Crystal; Space group; Functional; Result; experiment
NaSbSe2; P4122; r2SCAN+rVV10; "mass per unit volume 4.78 g/cm³; cohesive energy Ec 3.08 eV/atom"; NaSbSe2 (β, NaCl type, high-temperature modification, Fm-3m): density = 4.73 g/cm³ (X-ray density)
MgNbF6; P-1; DFT-r2SCAN; "mass per unit volume 3.43 g/cm³; cohesive energy Ec 5.15 eV/atom"; -
Gd2Th3C; R-3m; DFT-r2SCAN; "mass per unit volume 9.69 g/cm³; energy relative to competing phases 66 meV atom⁻¹; cohesive energy Ec 5.68 eV/atom; total DOS at the Fermi energy 1.15 per eV per atom"; -
ScAg2Al; Fm-3m; DFT-r2SCAN; "mass per unit volume 6.77 g/cm³; cohesive energy Ec 3.67 eV/atom; total DOS at the Fermi energy 0.37 per eV per atom"; -
LaGaGe; P3m1; DFT-r2SCAN; "mass per unit volume 6.56 g/cm³; energy relative to competing phases -28 meV atom⁻¹; cohesive energy Ec 4.41 eV/atom; total DOS at the Fermi energy 0.16 per eV per atom"; -
Co2TcO4; Imma; r2SCAN+U; "mass per unit volume 5.94 g/cm³; energy relative to competing phases -21 meV atom⁻¹"; -
TaMoO4; I41md; DFT-r2SCAN; "mass per unit volume 7.96 g/cm³; energy relative to competing phases 53 meV atom⁻¹; cohesive energy Ec 6.70 eV/atom"; -
ThNb4C5; R-3m; DFT-r2SCAN; "mass per unit volume 8.88 g/cm³; energy relative to competing phases 84 meV atom⁻¹; cohesive energy Ec 7.51 eV/atom; total DOS at the Fermi energy 0.33 per eV per atom"; -